Fe6PtPd (C2/m), C2/m order | HSE06 hybrid DFT | electronic density of states near the Fermi level (within about 0.4 eV): 0.357 states/eV per atom | spin polarization around the Fermi energy: -56.80 % | largest atomic spin magnetic moment: 3.256 μ_B
V2Cu5Pd (P-4m2) | GGA-PBEsol | 589 nm reflectivity: 53.04 % | real refractive index (589 nm): 4.116 | real refractive index (193 nm): 1.657 | extinction coefficient at 193 nm: 1.921
Y3PS2 (C2/m), Immm order | DFT-LDA | electronic density of states near the Fermi level (within about 0.4 eV): 0.377 states/eV per atom
CoCuO4 (I41md), at 8 GPa | DFT-LDA | net spin moment: 0.3 μB/atom
Ba3ScMn2O9 (P-3m1) | r2SCAN meta-GGA | electronic density of states near the Fermi level (within about 0.4 eV): 0.776 states/eV per atom | largest atomic spin magnetic moment: 2.671 μ_B
Hf4Pt3Pd (Pm) | GGA-PBEsol | electronic density of states near the Fermi level (within about 0.2 eV): 0.498 states/eV per atom | G_H: 56.76 GPa | Hill-averaged Young's modulus: 154.5 GPa | Poisson's ratio (Voigt–Reuss–Hill average): 0.361 | aggregate compressional wave velocity V_P: 4.038 km s⁻¹ | v_t (polycrystal): 1.885 km s⁻¹
TaRuCoGa (F-43m), +2% biaxial strain in the (111) plane | DFT-LDA | net spin moment: 0.2 μB/atom
MgCu2SiSSe3 (Cm) | WC | calculated smallest valence-to-conduction band gap at the same k-point: 0.908 eV
LiAu5 (P2/m) | MACE-MPA-0 (machine-learned potential) | G_H: 25.41 GPa | Hill-averaged Young's modulus: 70.79 GPa | Poisson's ratio (Voigt–Reuss–Hill average): 0.393 | aggregate compressional wave velocity V_P: 3.017 km s⁻¹ | v_t (polycrystal): 1.268 km s⁻¹ | elastic Debye temperature θ_D: 164.9 K
Co5Al6 (Immm) | r2SCAN-L (remark: doubtful: it includes the strain energy of another functional's geometry) | E_f: -0.5 eV atom⁻¹
Al6MoO12 (R-3) | GGA-PBEsol | total (electronic + ionic) dielectric constant: 25
CTe2 (Ibam) | r2SCAN+D3(BJ) | calculated band gap: 0.5 eV
alpha-PbO2-type MgH2, +0.8% uniaxial strain along [010] | PBE0 | calculated band gap: 5.5 eV
Cd2Pb2SeTe3 (Amm2) | HSE06+BSE | median optical transition energy: 3.530 eV
Mg2GdAu (I4/mmm) | HSE06 hybrid DFT | cell volume per atom: 21 Å³ per atom
AlInBi4Se8 (P2/m), +1% uniaxial strain along [100] | r2SCAN meta-GGA | a: 7.649 Å | cell length b: 3.849 Å | unit cell dimension c: 13.15 Å | ρ: 6.908 g/cm^3 | mean nearest-neighbour distance: 2.711 Å | shortest In nearest-neighbour distance: 2.750 Å
Mn3FeAl4 (P4/mmm) | RPA@PBEsol (remark: doubtful: it includes the strain energy of another functional's geometry) | E_f: -0.2 eV atom⁻¹
CdSiO3 (P21/c), +1% uniaxial strain along [010] | r2SCAN meta-GGA (remark: without LO-TO splitting) | top zone-centre optical mode: 1112 cm-1
CaFe5 (P6/mmm) | PET-OMat-S (machine-learned potential) | lowest q = 0 optical phonon frequency ν_opt (minus sign if imaginary): 136.8 cm-1
BaPd2P2 (C2/m), at 3 GPa | r2SCAN meta-GGA | cell volume per atom: 19 Å³ per atom
α-O (C2/m), +2% uniaxial strain along [010], other dimensions held | rev-vdW-DF2 | largest atomic spin magnetic moment: 0.808 μ_B
Al6N2P3Sb (Pm) | HSE06 hybrid DFT | electronic density of states near the Fermi level (within about 0.4 eV): 0.059 states/eV per atom
Ti3Si (Fm-3m) | RPA@PBEsol (remark: doubtful: it includes the strain energy of another functional's geometry) | E_f: -0.3 eV atom⁻¹
RhMnNi2Se8 (C2/m), at 1 GPa | rVV10 (remark: not the ground state) | electronic density of states near the Fermi level (within about 0.4 eV): 0.481 states/eV per atom | spin polarization around the Fermi energy: -8.34 % | largest atomic spin magnetic moment: 2.812 μ_B